{"formula": "MgHf5", "sg": "P-62m", "xc": "SCAN", "remark": "doubtful: it includes the strain energy of another functional's geometry", "enthalpy of formation [eV/atom]": 0.07}
{"formula": "Sc4AuCu2Ga", "sg": "R-3m", "xc": "MACE-MPA-0 (machine-learned potential)", "enthalpy of formation [eV/atom]": -0.51}
{"formula": "ZrCo3", "sg": "Pm-3m", "xc": "r²SCAN", "atomic volume [A^3/atom]": 12.9}
{"formula": "Na3MoO4", "sg": "I-42m", "case": "same cell size and shape as Na3CrO4", "xc": "LAK", "max. atomic spin moment m_s [μ_B]": 0.728}
{"formula": "W2Pt3", "sg": "I4/mmm", "case": "same cell size and shape as V2Pt3", "xc": "optB88-vdW", "near-Fermi-level density of states (DOS, window half-width ≈ 0.2 eV) [states/eV per atom]": 0.823}
{"formula": "B8 BaO", "case": "-2.4% biaxial strain parallel to (11-20), zero out-of-plane strain", "xc": "HSE06", "calculated band gap E_g [eV]": 3.82, "measured": "unstrained BaO (Fm-3m): band gap 4.2 eV (single crystal)"}
{"formula": "MgIn2SiN4", "sg": "I-42m", "case": "ε_biax = +1.6% in the (001) plane", "xc": "HSE12", "calculated lowest direct bandgap [eV]": 3.021}
{"formula": "NaSrLaBr6", "sg": "P3", "xc": "r²SCAN", "enthalpy of formation [eV/atom]": -2.36}
{"formula": "WMoSi3C5", "sg": "R3m", "case": "ε_biax = -1.5% in the (0001) plane", "xc": "vdW-DF-cx", "near-Fermi-level density of states (DOS, window half-width ≈ 0.2 eV) [states/eV per atom]": 0.337}
{"formula": "BaSrZr3O8", "sg": "Cm", "xc": "r2SCAN+rVV10", "remark": "doubtful", "m_h* (harmonic average over directions) [m_0]": 3.354}
{"formula": "CuPt-ordered Ga2PAs", "sg": "R3m", "case": "at 1.5 GPa", "xc": "PBEsol", "lowest zone-center optical phonon frequency (negative if imaginary) [1/cm]": 65.46}
{"formula": "UCo2Ni2In", "sg": "Pm", "xc": "r²SCAN", "density ρ [g/cm3]": 11.82, "⟨d_NN⟩ [Å]": 2.546, "unit cell dimension a [Å]": 4.890, "unit cell dimension b [Å]": 4.889, "cell parameter along the c axis [Å]": 6.909, "lattice angle β of the conventional cell [deg]": 91.18}
{"formula": "NaGaTe2", "sg": "P-4m2", "case": "ε_biax = +0.5% in the (001) plane", "xc": "HSE06", "calculated lowest direct bandgap [eV]": 1.191, "median energy of optical transitions [eV]": 5.328, "E_strained − E_unstrained [meV/atom]": 0.212, "mean in-plane stress (negative in compression) [GPa]": 0.251}
{"formula": "In2SbAs", "sg": "P-6m2", "xc": "LDA", "near-Fermi-level density of states (DOS, window half-width ≈ 0.4 eV) [states/eV per atom]": 0.471}
{"formula": "In3Te4", "sg": "R-3m", "xc": "BEEF-vdW", "near-Fermi-level density of states (DOS, window half-width ≈ 0.2 eV) [states/eV per atom]": 0.209}
{"formula": "CrCo4Ga3", "sg": "P4/mmm", "case": "pressure: 4 GPa", "xc": "PBEsol", "volumetric strain [%]": -1.815}